First-principles data

chalcopyrite silver aluminum disulfide ((110)-plane biaxial strain: +1.2%) was studied in GGA-PBEsol (remark: without LO-TO splitting), where its ω_max(Γ) equals 428 1/cm.

Within GGA-PBEsol, AlSc2In2N5 (Imm2) is found to have a lowest optical-branch frequency at the BZ center (negative for an imaginary mode) of -135.6 1/cm, an average high-frequency dielectric constant of 8.759 and a long-wavelength refractive index n∞ averaged over polarisation directions of 2.959.

Within PBEsol+SOC, AuPbBi (F-43m) (on the lattice of AuSnBi) (remark: without LO-TO splitting) is found to have an ω_max(Γ) of 94 1/cm.

Within HSE, LaIr3Ni2 (P6/mmm) is found to have a calculated band gap of 0.00 eV.

Within GGA-PBEsol, InAl3N2As2 (No. 156) (at 20 GPa) is found to have an average DOS within approximately ±0.2 eV of the Fermi level of 0.101 states/eV per atom.

Within BEEF-vdW, Al2S2Se (No. 44) (keeping the Ga2S2Se lattice) is found to have a calculated band gap of 1.55 eV.

Within GGA-PBEsol, InGaAlSb3 (No. 156) is found to have an elastic stiffness c44 of 23.00 GPa, an isotropic Poisson ratio (VRH) of 0.276, a Vickers hardness predicted by an empirical model of 3.852 GPa, a polycrystalline longitudinal sound velocity of 3.985 km/s, a transverse sound velocity vt of the polycrystalline aggregate of 2.216 km/s and an elastic Debye temperature θD of 234.6 K.

Ga2SiS (No. 122) was studied in GGA-PBEsol, where its elastic stiffness c33 equals 103.6 GPa, its elastic stiffness c44 equals 45.51 GPa, its isotropic Poisson ratio (VRH) equals 0.280, its polycrystalline longitudinal sound velocity equals 5.522 km/s, its transverse sound velocity vt of the polycrystalline aggregate equals 3.055 km/s and its elastic Debye temperature θD equals 363.1 K.

Within HSE, FeGaPb (No. 216) (remark: not the ground state) is found to have an average DOS within approximately ±0.2 eV of the Fermi level of 0.558 states/eV per atom, a spin polarization ratio near the Fermi energy of -41.03 % and a maximum site-projected spin moment of 2.923 μ_B.

Cd3Ga3Sb3Se2S (No. 8) was studied in SCAN, where its calculated band gap equals 0.30 eV.

SrCaMg4Si2Sn2 (No. 38) was studied in DFT-LDA (remark: doubtful: it includes the strain energy of another functional's geometry), where its ΔHf equals -0.38 eV atom⁻¹.

BeInAlSe4 (No. 82) was studied in GGA-PBEsol, where its hole eff. mass (directional harmonic avg.) equals 0.347 m₀, its VRH shear modulus G equals 25.22 GPa, its modulus of elasticity (Hill average) equals 63.66 GPa, its elastic stiffness c11 equals 65.09 GPa and its elastic stiffness c12 equals 30.65 GPa.

Within GGA-PBEsol, Zr6AgIn (No. 200) is found to have a lowest optical-branch frequency at the BZ center (negative for an imaginary mode) of 101.5 1/cm, a λep of 0.464 and a conduction-electron mean free path at room temperature of 5.160 nm.

Within TASK, Mg2ZnSeTe2 (No. 119) is found to have an electron effective mass m* of 0.23 m₀.

AlGe2Sb (No. 122) ((001)-plane biaxial strain: +1.6%) was studied in CHGNet 0.3.0 (machine-learned potential) (remark: doubtful: it relaxed to a cell whose proportions differ from the given one's by over 8%), where its strain energy Es equals 0.580 meV/atom and its mean in-plane stress (negative in compression) equals 0.188 GPa.

Within r²SCAN, Ti4CrC4 (No. 87) is found to have a volume per atom of 11.0 Å^3/atom.

Within GGA-PBEsol, BaB2SnO6 (R-3) (-0.5% biaxial strain in the (0001) plane) is found to have a calculated Eg^dir of 4.193 eV.

Li2InGaSe4 (No. 82) (+1% uniaxial strain parallel to [001]) was studied in SOGGA11, where its average high-frequency dielectric constant equals 5.076, its long-wavelength refractive index n∞ averaged over polarisation directions equals 2.253 and its optical anisotropy Δn (ne − no) equals 0.080.

Within GGA-PBEsol, Cd2Zn2S3Se (No. 160) is found to have an electron effective mass m* of 0.12 m₀.

AuCu4InSn2 (Pmm2) was studied in r2SCAN+SOC (remark: doubtful: it includes the strain energy of another functional's geometry), where its enthalpy of mixing ΔH_mix from the Pmm2 end members AuCu4Sn3 and AuCu4In3 equals 4.747 meV/atom.

RuTaO4 (No. 109) was studied in r²SCAN (remark: without LO-TO splitting), where its ω_max(Γ) equals 803 1/cm.

HfZrTiS6 (No. 156) (-0.75% uniaxial strain parallel to [11-20]) was studied in rVV10, where its volume per atom equals 21.7 Å^3/atom.

VRu2Zn (No. 123) (-1.5% strain along [110], no Poisson relaxation) was studied in MS-B86bl, where its calculated band gap equals 0.00 eV.

SrTiSi2O7 (No. 63) (+1.5% strain along [001], no Poisson relaxation) was studied in r²SCAN, where its mean nearest-neighbor separation equals 1.718 angstrom, its minimum first-shell coordination distance d_min of O equals 1.590 angstrom and its longest O bond length in the first coordination shell equals 1.664 angstrom.